r2SCAN predicts that Sc4GeCAs [I4mm] has a shear modulus of 63.0 GPa, a Young's modulus of 156 GPa, a Poisson ratio of 0.23, a density of 4.28 g/cm³, a hydrostatic bulk modulus of 97.7 GPa and a universal anisotropy index of 0.54.

r2SCAN gives Sc₆NbTe₂ [P6̄2m, #189] a shear modulus of 36.4 GPa, a Young's modulus of 91.9 GPa, a Poisson ratio of 0.26, a density of 4.88 g/cm³, a hydrostatic bulk modulus of 63.1 GPa and a universal anisotropy index of 0.50.

r2SCAN predicts that SnTaS2 [P-6m2] has a shear modulus of 33.1 GPa, a Young's modulus of 87.2 GPa, a Poisson ratio of 0.32, a density of 7.19 g/cm³, a hydrostatic bulk modulus of 79.8 GPa and a universal anisotropy index of 5.4. In the lab, SnTaS2 (P63/mmc) shows a density of 7.31 g/cm³ (density from cell, neutron powder diffraction).

r2SCAN predicts that NbNiCuIn [F4̄3m, #216] has a shear modulus of 54.7 GPa, a Young's modulus of 148 GPa, a Poisson ratio of 0.35, a density of 9.22 g/cm³, a hydrostatic bulk modulus of 169 GPa and a universal anisotropy index of 1.7.

r2SCAN predicts that Sr₆Ir(CN₂)₂N₃ [P2₁2₁2, #18] has a shear modulus of 29.2 GPa, a Young's modulus of 76.1 GPa, a Poisson ratio of 0.30, a density of 4.95 g/cm³, a hydrostatic bulk modulus of 63.5 GPa and a universal anisotropy index of 0.28.

r2SCAN predicts that Y₆Ag₂Ge [P6̄2m, #189] has a shear modulus of 17.7 GPa, a Young's modulus of 48.2 GPa, a Poisson ratio of 0.36, a density of 5.60 g/cm³, a hydrostatic bulk modulus of 58.4 GPa and a universal anisotropy index of 2.7.

r2SCAN predicts that Zr5Sn3B [P63/mcm] has a shear modulus of 82.0 GPa, a Young's modulus of 199 GPa, a Poisson ratio of 0.21, a density of 7.40 g/cm³, a hydrostatic bulk modulus of 116 GPa and a universal anisotropy index of 0.01.

r²SCAN+U gives Ni₂(O₃)(SO₄) [Pmn2₁, #31] a shear modulus of 39.3 GPa, a Young's modulus of 104 GPa, a Poisson ratio of 0.32, a density of 4.20 g/cm³, a hydrostatic bulk modulus of 93.6 GPa and a universal anisotropy index of 1.2.